Simulation summary

We ran r2SCAN meta-GGA on Zr6RhBi2(11-21) surface (space group P-62m) and found that its surface energy is 1.45 J/m2.

We ran r2SCAN meta-GGA on EuRuB4 (space group Pbam) and found that its depth of absorption at 30.4 nm by TDDFT is 22.1 nm, its depth of absorption at 58.4 nm by TDDFT is 8.8 nm, its reflectance at 30.4 nm by TDDFT is 1.76 % and its reflectance at 58.4 nm by TDDFT is 13.3 %.

When CuCo2S4 (space group Fd-3m) is calculated with r2SCAN meta-GGA, the net magnetic moment is 0.00 μB/atom.

We ran r²SCAN+rVV10 on Ba4Bi2O (space group I4mm) and found that its computed band gap is 0.86 eV.

We ran HSE06 hybrid DFT on ordered ZnSe0.5S0.5 (space group P-4m2) and found that its computed band gap is 2.68 eV.

We ran r²SCAN0 on Y3InO6 (space group Ia-3) (remark: without LO-TO splitting) and found that its highest zone-center phonon frequency is 608 cm-1.

We ran G₀W₀@r²SCAN on B2 RuAl (space group Pm-3m) and found that its lifetime of electrons at 2 eV by G0W0 is 6.7 fs, its inelastic mean free path of electrons at 2 eV by G0W0 is 3.5 nm, its inelastic mean free path of electrons at 5 eV by G0W0 is 2.2 nm, its lifetime of holes at 2 eV by G0W0 is 2.1 fs and its inelastic mean free path of holes at 2 eV by G0W0 is 0.7 nm.

When Li4Ni3Ti3Sb2O16 (space group Cm) is calculated with Boltzmann equation in r²SCAN+U, the share of the lattice thermal conductivity that is tunnelling between modes at 300 K by the Boltzmann equation in r2SCAN+U is 14.23 % and the mean width of the phonons, as a share of their frequency, at 300 K by the Boltzmann equation in r2SCAN+U is 3.17 %.

When SrIn2As2(10-11) surface (space group P6_3/mmc) is calculated with r2SCAN meta-GGA, the surface energy is 0.73 J/m2.

When Mg3FeSi2O8 (space group Pmc2_1) is calculated with HSE06, on the structure from r²SCAN+U, of the electrons alone, at long wavelengths, the birefringence is 0.019 and the refractive index is 1.690.

When Gd2MoO6 (space group C2/c) is calculated with Meep, on r²SCAN+U with the gap of HSE06, the wire-grid extinction ratio at 248 nm is 12.7 dB and the wire-grid transmittance at 248 nm is 64 %.

When CsZnScS3 (space group Cmcm) is calculated with r²SCAN+rVV10, the volume is 24.6 Å³/atom.